Task: estimate the vdW-DF-cx result for Ni5SbTe2 in I4/mmm (remark: doubtful: it includes the strain energy of another functional's geometry).
Answer: formation energy from the elements -0.2 eV/atom

Q: What does r2SCAN give for rhombohedral VW3C2N2 in #166?
A: The formation energy from the elements is -0.1 eV/atom.

Task: estimate the HSE06 result for hexagonal Ga3Ru2Ca in #191.
Answer: formation energy from the elements -0.4 eV/atom

Task: estimate the r²SCAN+rVV10 result for monoclinic Mo2S3Se in #6.
Answer: formation energy from the elements -0.8 eV/atom

Q: What does SCAN give for half-Heusler BiPtLu?
A: The formation energy from the elements is -1.2 eV/atom.

Task: estimate the PBEsol result for ZrNi2Ag3 in P6/mmm.
Answer: formation energy from the elements 0.2 eV/atom

Q: What does r2SCAN give for rhombohedral Zn5Mg2O7 in #160?
A: The formation energy from the elements is -2.0 eV/atom.

Q: What does rev-vdW-DF2 give for tetragonal TlMgRbF4 in #107?
A: The formation energy from the elements is -2.9 eV/atom.